## F3 Mo1 Na3 O3 (R3, No. 146), conduction electrons
r2SCAN+SOC results
S (300 K, doping 1e+18 cm⁻³): -643 μV/K
S (300 K, doping 1e+19 cm⁻³): -445 μV/K
S (300 K, doping 1e+20 cm⁻³): -252 μV/K
S (300 K, doping 1e+21 cm⁻³): -88 μV/K

## Ag2 Cd1 Ge1 Se1 Te3 (Cm, No. 8), conduction electrons
r2SCAN+SOC results
remark: The undoped crystal's own electrons and holes change the coefficient by 10 μV/K or more up to 10¹⁹ per cm³ at 600 K and up to 10¹⁹ at 900 K, and the second set's often at heavier doping and lower temperature too. Those values hang on the gap, and on giving electrons and holes the same relaxation time. r2SCAN usually makes a gap too narrow. HSE06 gives these bands a gap of 0.50 eV
S (300 K, doping 1e+18 cm⁻³): -195 μV/K
S (300 K, doping 1e+19 cm⁻³): -104 μV/K
S (300 K, doping 1e+20 cm⁻³): -58 μV/K

## sodium platinum carbide Na2PtC2 (P-3m1, No. 164), conduction electrons
r2SCAN+SOC results
remark: The undoped crystal's own electrons and holes change the coefficient by 10 μV/K or more up to 10¹⁸ per cm³ at 300 K, up to 10¹⁹ at 600 K and up to 10²⁰ at 900 K, and the second set's often at heavier doping and lower temperature too. Those values hang on the gap, and on giving electrons and holes the same relaxation time. r2SCAN usually makes a gap too narrow. HSE06 gives these bands a gap of 0.62 eV
S (300 K, doping 1e+18 cm⁻³): -242 μV/K
S (300 K, doping 1e+19 cm⁻³): -192 μV/K
S (300 K, doping 1e+20 cm⁻³): -62 μV/K

## Y2Hf2O7 pyrochlore, holes
HSE06+SOC results
S (300 K, doping 1e+18 cm⁻³): 608 μV/K
S (300 K, doping 1e+19 cm⁻³): 412 μV/K
S (300 K, doping 1e+20 cm⁻³): 235 μV/K
S (300 K, doping 1e+21 cm⁻³): 126 μV/K

## Bi1 Cu1 O1 Se1 (P4/nmm, No. 129), conduction electrons
HSE06+SOC results
S (300 K, doping 1e+18 cm⁻³): -312 μV/K
S (300 K, doping 1e+19 cm⁻³): -148 μV/K
S (300 K, doping 1e+20 cm⁻³): -67 μV/K

## yttrium magnesium selenide Y4MgSe7 (Cm, No. 8), conduction electrons
r2SCAN+SOC results
remark: The undoped crystal's own electrons and holes change the coefficient by 10 μV/K or more up to 10¹⁸ per cm³ at 900 K, and the second set's often at heavier doping and lower temperature too. Those values hang on the gap, and on giving electrons and holes the same relaxation time. r2SCAN usually makes a gap too narrow. HSE06 gives these bands a gap of 1.31 eV
S (300 K, doping 1e+18 cm⁻³): -461 μV/K
S (300 K, doping 1e+19 cm⁻³): -267 μV/K
S (300 K, doping 1e+20 cm⁻³): -99 μV/K

## As1 B1 Si2 (I-42d, No. 122), conduction electrons
HSE06+SOC results
S (300 K, doping 1e+18 cm⁻³): -448 μV/K
S (300 K, doping 1e+19 cm⁻³): -257 μV/K
S (300 K, doping 1e+20 cm⁻³): -102 μV/K
S (300 K, doping 1e+21 cm⁻³): -21 μV/K

## barium strontium magnesium fluoride Ba3SrMg4F16 (Cm, No. 8), conduction electrons
HSE06+SOC results
S (300 K, doping 1e+18 cm⁻³): -415 μV/K
S (300 K, doping 1e+19 cm⁻³): -223 μV/K
S (300 K, doping 1e+20 cm⁻³): -73 μV/K

## magnesium mercury cadmium telluride MgHg2Cd2Te5 (I-4m2, No. 119), holes
HSE06+SOC results
S (300 K, doping 1e+18 cm⁻³): 448 μV/K
S (300 K, doping 1e+19 cm⁻³): 262 μV/K
S (300 K, doping 1e+20 cm⁻³): 107 μV/K
S (300 K, doping 1e+21 cm⁻³): 26 μV/K

## potassium rhenium hydride K2ReH9 (P-62m, No. 189), conduction electrons
r2SCAN+SOC results
S (300 K, doping 1e+18 cm⁻³): -766 μV/K
S (300 K, doping 1e+19 cm⁻³): -568 μV/K
S (300 K, doping 1e+20 cm⁻³): -369 μV/K
S (300 K, doping 1e+21 cm⁻³): -168 μV/K

## tetragonal BaTiO3, conduction electrons
r2SCAN+SOC results
S (300 K, doping 1e+18 cm⁻³): -536 μV/K
S (300 K, doping 1e+19 cm⁻³): -340 μV/K
S (300 K, doping 1e+20 cm⁻³): -161 μV/K
S (300 K, doping 1e+21 cm⁻³): -35 μV/K

## Ba1 C1 Cl1 N1 S1 (P2_1/m, No. 11), holes
HSE06+SOC results
S (300 K, doping 1e+18 cm⁻³): 660 μV/K
S (300 K, doping 1e+19 cm⁻³): 462 μV/K
S (300 K, doping 1e+20 cm⁻³): 269 μV/K
S (300 K, doping 1e+21 cm⁻³): 120 μV/K

## Ga2 Ge2 O7 (C2/m, No. 12), holes
HSE06+SOC results
S (300 K, doping 1e+18 cm⁻³): 692 μV/K
S (300 K, doping 1e+19 cm⁻³): 495 μV/K
S (300 K, doping 1e+20 cm⁻³): 303 μV/K
S (300 K, doping 1e+21 cm⁻³): 151 μV/K

## bismuth scandium selenide Bi3ScSe6 (P2_1/m, No. 11), conduction electrons
HSE06+SOC results
S (300 K, doping 1e+18 cm⁻³): -459 μV/K
S (300 K, doping 1e+19 cm⁻³): -272 μV/K
S (300 K, doping 1e+20 cm⁻³): -116 μV/K
S (300 K, doping 1e+21 cm⁻³): 1 μV/K

## As1 Ir1 P1 (P2_1/c, No. 14), holes
HSE06+SOC results
S (300 K, doping 1e+18 cm⁻³): 448 μV/K
S (300 K, doping 1e+19 cm⁻³): 256 μV/K
S (300 K, doping 1e+20 cm⁻³): 110 μV/K
S (300 K, doping 1e+21 cm⁻³): 50 μV/K

## CaAl4O7 (C2/c), holes
r2SCAN+SOC results
S (300 K, doping 1e+18 cm⁻³): 676 μV/K
S (300 K, doping 1e+19 cm⁻³): 478 μV/K
S (300 K, doping 1e+20 cm⁻³): 280 μV/K
S (300 K, doping 1e+21 cm⁻³): 77 μV/K

## Ag2PdF6 (P42/mnm), electrons
r2SCAN+SOC results
remark: The undoped crystal's own electrons and holes change the coefficient by 10 μV/K or more up to 10¹⁹ per cm³ at 900 K, and the second set's often at heavier doping and lower temperature too. Those values hang on the gap, and on giving electrons and holes the same relaxation time. r2SCAN usually makes a gap too narrow. HSE06 gives these bands a gap of 1.92 eV
S (300 K, doping 1e+18 cm⁻³): -649 μV/K
S (300 K, doping 1e+19 cm⁻³): -451 μV/K
S (300 K, doping 1e+20 cm⁻³): -252 μV/K
S (300 K, doping 1e+21 cm⁻³): -62 μV/K

## Ag2Al2Te3S (C2), holes
r2SCAN+SOC results
S (300 K, doping 1e+18 cm⁻³): 430 μV/K
S (300 K, doping 1e+19 cm⁻³): 242 μV/K
S (300 K, doping 1e+20 cm⁻³): 112 μV/K
S (300 K, doping 1e+21 cm⁻³): 81 μV/K

## Rb2Be2Si2O7 (Pnn2), electrons
r2SCAN+SOC results
S (300 K, doping 1e+18 cm⁻³): -404 μV/K
S (300 K, doping 1e+19 cm⁻³): -213 μV/K
S (300 K, doping 1e+20 cm⁻³): -68 μV/K

## Ag1 O3 Te1 (P2_1/m, No. 11), holes
r2SCAN+SOC results
S (300 K, doping 1e+18 cm⁻³): 714 μV/K
S (300 K, doping 1e+19 cm⁻³): 516 μV/K
S (300 K, doping 1e+20 cm⁻³): 322 μV/K
S (300 K, doping 1e+21 cm⁻³): 150 μV/K

## barium strontium tantalum oxide Ba3SrTa2O9 (P-3m1, No. 164), conduction electrons
HSE06+SOC results
S (300 K, doping 1e+18 cm⁻³): -521 μV/K
S (300 K, doping 1e+19 cm⁻³): -331 μV/K
S (300 K, doping 1e+20 cm⁻³): -185 μV/K
S (300 K, doping 1e+21 cm⁻³): -83 μV/K

## V2O5 (Cmcm), electrons
HSE06+SOC results
S (300 K, doping 1e+18 cm⁻³): -693 μV/K
S (300 K, doping 1e+19 cm⁻³): -495 μV/K
S (300 K, doping 1e+20 cm⁻³): -300 μV/K
S (300 K, doping 1e+21 cm⁻³): -120 μV/K

## α-RuP4, conduction electrons
HSE06+SOC results
S (300 K, doping 1e+18 cm⁻³): -621 μV/K
S (300 K, doping 1e+19 cm⁻³): -425 μV/K
S (300 K, doping 1e+20 cm⁻³): -242 μV/K
S (300 K, doping 1e+21 cm⁻³): -90 μV/K

## strontium magnesium zinc fluoride SrMgZnF6 (P-31c, No. 163), conduction electrons
HSE06+SOC results
S (300 K, doping 1e+18 cm⁻³): -412 μV/K
S (300 K, doping 1e+19 cm⁻³): -220 μV/K
S (300 K, doping 1e+20 cm⁻³): -72 μV/K

## Sb1 Se1 (Imm2, No. 44), holes
r2SCAN+SOC results
remark: The undoped crystal's own electrons and holes change the coefficient by 10 μV/K or more up to 10²⁰ per cm³ at 300 K, up to 10²⁰ at 600 K and up to 10²⁰ at 900 K, and the second set's often at heavier doping and lower temperature too. Those values, of which some even have their sign reversed, hang on the overlap, and on giving electrons and holes the same relaxation time. r2SCAN can close a real gap. HSE06 gives these bands a gap of 0.02 eV
S (300 K, doping 1e+18 cm⁻³): 41 μV/K
S (300 K, doping 1e+19 cm⁻³): 70 μV/K
S (300 K, doping 1e+20 cm⁻³): 110 μV/K
S (300 K, doping 1e+21 cm⁻³): 43 μV/K

## As1 Ca1 O5 Sc1 (C2/c, No. 15), conduction electrons
r2SCAN+SOC results
S (300 K, doping 1e+18 cm⁻³): -408 μV/K
S (300 K, doping 1e+19 cm⁻³): -217 μV/K
S (300 K, doping 1e+20 cm⁻³): -72 μV/K

## hafnium titanium nickel antimonide HfTi2Ni4Sb4 (I-42m, No. 121), conduction electrons
r2SCAN+SOC results
remark: The undoped crystal's own electrons and holes change the coefficient by 10 μV/K or more up to 10¹⁸ per cm³ at 600 K and up to 10¹⁹ at 900 K, and the second set's often at heavier doping and lower temperature too. Those values hang on the gap, and on giving electrons and holes the same relaxation time. HSE06 gives these bands a gap of 0.88 eV
S (300 K, doping 1e+18 cm⁻³): -598 μV/K
S (300 K, doping 1e+19 cm⁻³): -401 μV/K
S (300 K, doping 1e+20 cm⁻³): -212 μV/K
S (300 K, doping 1e+21 cm⁻³): -67 μV/K

## magnesium cadmium zinc sulfide Mg2CdZnS4 (I-42m, No. 121), conduction electrons
r2SCAN+SOC results
S (300 K, doping 1e+18 cm⁻³): -310 μV/K
S (300 K, doping 1e+19 cm⁻³): -133 μV/K
S (300 K, doping 1e+20 cm⁻³): -36 μV/K

## rubidium oxide Rb2O2 (Immm, No. 71), conduction electrons
HSE06+SOC results
S (300 K, doping 1e+18 cm⁻³): -511 μV/K
S (300 K, doping 1e+19 cm⁻³): -315 μV/K
S (300 K, doping 1e+20 cm⁻³): -138 μV/K
S (300 K, doping 1e+21 cm⁻³): -30 μV/K

## calcium platinum oxide Ca2Pt3O8 (R-3m, No. 166), conduction electrons
HSE06+SOC results
S (300 K, doping 1e+18 cm⁻³): -696 μV/K
S (300 K, doping 1e+19 cm⁻³): -498 μV/K
S (300 K, doping 1e+20 cm⁻³): -302 μV/K
S (300 K, doping 1e+21 cm⁻³): -116 μV/K

## Ag2 Cd1 Ge1 Se2 Te2 (C2, No. 5), holes
HSE06+SOC results
S (300 K, doping 1e+18 cm⁻³): 423 μV/K
S (300 K, doping 1e+19 cm⁻³): 241 μV/K
S (300 K, doping 1e+20 cm⁻³): 115 μV/K
S (300 K, doping 1e+21 cm⁻³): 54 μV/K

## Ag2 Bi2 O2 S1 Se1 (P4mm, No. 99), conduction electrons
r2SCAN+SOC results
remark: The undoped crystal's own electrons and holes change the coefficient by 10 μV/K or more up to 10¹⁸ per cm³ at 600 K and up to 10¹⁹ at 900 K, and the second set's often at heavier doping and lower temperature too. Those values hang on the gap, and on giving electrons and holes the same relaxation time. r2SCAN usually makes a gap too narrow. HSE06 gives these bands a gap of 0.92 eV
S (300 K, doping 1e+18 cm⁻³): -318 μV/K
S (300 K, doping 1e+19 cm⁻³): -142 μV/K
S (300 K, doping 1e+20 cm⁻³): -56 μV/K